Within LAK + Landauer transport, nitrogen at a Σ7 (321)[-111] symmetrical tilt grain boundary in body-centered cubic tungsten (interstitial dopant, areal concentration 5.32×10¹⁸ m⁻²) (remark: the same calculation in r2SCAN missed its lab check on pure metals' clean boundaries; may not be converged) is found to have a specific resistance added to the clean boundary's of 0.38 fΩ m², a specific resistance of 1.76 fΩ m², a mean electron reflection probability of 56.1 % and a Landauer conductance per area of 0.3189 ×10¹⁵ S/m².